monoclinic lithium copper nickel oxide Li$_4$CuNi$_3$O$_8$ (space group C2/m) by r2SCAN+U => Curie temp. 17 K, mean-field estimate of the ordering temperature 25 K, Curie–Weiss temperature 2.9 K, spin-wave bandwidth 26 meV, spin-wave exchange stiffness D 81 meV Å², exchange stiffness 0.24 pJ/m
KHIF (space group Cm) by r2SCAN+rVV10 shifted to the HSE06 gap => refractive index n for 589 nm light polarised at 34° to the c axis 1.70, refractive index n$_b$ at 589 nm 1.71, n (λ = 589 nm, E at 36° to a) 1.81